Calculated properties

r²SCAN run on tantalum hemicarbide (Ta2C) (P-3m1, No. 164), Ir_C defect finished: Bader charge on Ir = -2.01 e, local magnetic moment on Ir = 0 Bohr magnetons, relaxation volume = 17.8 Å3, minimum Ir-Ta distance = 2.32 Å
r²SCAN run on nickel monoaluminide (NiAl) (Pm-3m, No. 221), Ir diffusion by exchange with a vacancy, from substitutional Ir on the Al sublattice plus an Al vacancy, the most stable pair having Ir on an Ni site finished: Bader charge of Ir in the lowest-energy configuration = -2.87 e, magnetic moment of Ir in the lowest-energy state = 0 Bohr magnetons, ground-state relaxation volume = -4.8 Å3, closest Ir-Al contact in the lowest-energy structure = 2.48 Å, closest Ir-Ni contact in the lowest-energy structure = 2.57 Å
r²SCAN run on an extra Ir atom in amorphous SiO2 with one OH group to six Si, charge +1, mean over cells' lowest sites (remark: the glass is a bond-switching model) finished: Bader charge on the Ir atom = 0.96 e, total magnetisation = 0.7 Bohr magnetons
r²SCAN run on Ta4N3 (I4/mmm, No. 139), Ir hopping between interstitial positions, defect rock salt, vacancies ordered finished: Q_B(Ir, TS) from Bader charge analysis = -1.26 e, magnetic moment of Ir at the transition state = 0 Bohr magnetons, transition-state relaxation volume = 23.1 Å3, shortest Ir–Ta separation in the transition-state geometry = 2.29 Å, shortest Ir–N separation in the transition-state geometry = 2.38 Å
r²SCAN run on interstitial Ir in amorphous ZrO2, q = +1, average of the lowest-energy sites of the cells (remark: a learned potential made the glass) finished: Bader charge on the Ir atom = 0.54 e, total magnetisation = 0.0 Bohr magnetons
r²SCAN run on titanium monosilicide (TiSi) (Pnma, No. 62), Ir diffusion by exchange with a vacancy, Ti-site substitution plus Ti vacancy, b < c < a cell convention finished: Q_B(Ir, TS) from Bader charge analysis = -1.21 e, magnetic moment of Ir at the transition state = 0 Bohr magnetons, transition-state relaxation volume = 0.9 Å3, shortest Ir–Si separation in the transition-state geometry = 2.44 Å, shortest Ir–Ti separation in the transition-state geometry = 3.00 Å